Computed values

| Formula | Space group | System | Method | Remark | Electron effective mass [m_e] | observed |
|---|---|---|---|---|---|---|
| W₃MoO₁₂ | Pmm2 | uniaxially strained by -3% along [001] | GGA-PBEsol | doubtful | 0.22 | - |
| rocksalt silver chloride | - | - | r²SCAN+D3(BJ) | - | 0.28 | electron mass 0.43 m_e |
| NaCl-type cesium fluoride | - | - | LDA | - | 1.30 | - |
| MgCdZn3Te5 | R3m | - | RPBE | - | 0.12 | - |
| Mg₄Sn₂SiGeN₈ | P1 | - | RPBE | - | 0.22 | - |
| BaSrZr₂O₆ | P4/mmm | (001) plane strained biaxially by +1.5% | GGA-PBEsol | - | 0.50 | - |
| B₂NP | P6̄m2 | external pressure of 3 GPa | rSCAN | - | 0.12 | - |
| InGa₇Se₈ | P3m1 | - | r²SCAN+D3(BJ) | - | 0.14 | - |
| SnSSe | Cm | (001) plane strained biaxially by -1.6% | PBE+D3(BJ) | - | 0.39 | - |
| BaPbHfZrO₆ | Pmmm | uniaxially strained by -1% along [010] | r²SCAN | doubtful | 0.64 | - |
| wurtzite-derived magnesium germanium nitride | - | under uniaxial strain of +3% in the [010] direction, other dimensions fixed | GLLB-SC | - | 0.27 | - |
| GeBi₂Te₄ | R3̄m | - | optB88-vdW | - | 0.13 | - |
| HfZrO₄ (HZO) | Pmmn | +1.5% (001) biaxial strain, out-of-plane dimension fixed | r²SCAN | - | 0.97 | - |
| Mg4TeSe3 | R3m | -1% biaxial strain in the (0001) plane | LDA | - | 0.17 | - |
| ZnGe₂O₃ | - | sheet | GGA-PBE | - | 0.86 | - |
| GeSi₅N₈ | I4̄ | - | GGA-PBEsol | - | 0.66 | - |
| β-cristobalite silica | Fd3̄m | uniaxially strained by -2.4% along [001] | GGA-PBE | - | 0.59 | SiO2 (amorphous): electron mass 0.5 m_e (film, tunnelling effective mass, thermally grown thin oxide, Fowler-Nordheim tunnelling) |
| Sb₂Se₃ (antimony triselenide) | - | sheet | GGA-PBEsol | - | 0.12 | - |
| Ga5Al3N8 | Cm | +1.2% biaxial strain in the (001) plane | GGA-PBE | - | 0.21 | - |
| Mo3S4Se2 | - | sheet | GFN1-xTB (tight binding) | - | 0.56 | - |
| TlAg₃Se₂ | C2/m | (001) plane strained biaxially by -0.8% | GGA-PBE | - | 0.23 | - |
| Ba₂TiSnO₆ | P4/mmm | - | LDA | - | 0.40 | - |
| BaCdAsF | P4/nmm | fixed BaCdSbF cell | r²SCAN | - | 0.25 | - |
| In3Ga2AlN6 | Cm | +1% uniaxial strain along [001], other dimensions held | GGA-PBE | - | 0.08 | - |